First-principles data

Q: What does DFT-r2SCAN give for PbSc2O4(001) surface [Pnma, #62]?
A: The surface energy is 0.69 J/m².

Task: estimate the DFT-r2SCAN result for the (100) surface of Mg14Cd6Zn14SnSe35 [Cm] (remark: may be polar).
Answer: surface energy 0.62 J/m²

Q: What does DFT-r2SCAN give for Pd5B2(11-1) surface [C2/c, #15]?
A: The surface energy is 1.62 J/m².

Q: What does r2SCAN+rVV10 give for CoTe3(103) surface [Pnnm, #58] (no spin)?
A: The surface energy is 0.49 J/m².

Q: What does DFT-r2SCAN give for the (01-15) surface of Cd3(CO3)2 [R-3c] (remark: perhaps lowered by a distortion)?
A: The surface energy is 0.22 J/m².

Q: What does DFT-r2SCAN give for Ti3NbTc4(114) surface [I4/mmm, #139]?
A: The surface energy is 2.75 J/m².

Task: estimate the r2SCAN+rVV10 result for the (01-15) surface of MgCdTe2 [R3m] (remark: may be polar).
Answer: surface energy 0.55 J/m²

Task: estimate the r2SCAN+rVV10 result for the (20-21) surface of K7AsTeS [P63mc] (remark: may be polar).
Answer: surface energy 0.31 J/m²

Task: estimate the DFT-r2SCAN result for Hf2ZrSi2(111) surface [P4/mbm, #127].
Answer: surface energy 2.14 J/m²

Q: What does DFT-r2SCAN give for C15 ScAl2(110) surface [Fd-3m, #227]?
A: The surface energy is 1.50 J/m².

Task: estimate the DFT-PBEsol result for AlTa3N4(10-10) surface [P63/mmc, #194].
Answer: surface energy 2.74 J/m²

Task: estimate the DFT-r2SCAN result for Al3F11(011) surface [P21/c, #14].
Answer: surface energy 0.88 J/m²

Q: What does DFT-r2SCAN give for LiBa24Sb6I29(100) surface [Cm, #8]?
A: The surface energy is 0.11 J/m².

Task: estimate the DFT-r2SCAN result for boron oxide(120) surface [Pbcn, #60].
Answer: surface energy 0.59 J/m²
In experiments on B2O3 (phase not stated), the mean surface energy is 0.096 J/m² (solid).

Task: estimate the DFT-r2SCAN result for HfCo5(110) surface [F-43m, #216].
Answer: surface energy 2.44 J/m²

Q: What does r2SCAN+rVV10 give for the (10-17) surface of NaNdSe2 [R-3m]?
A: The surface energy is 0.57 J/m².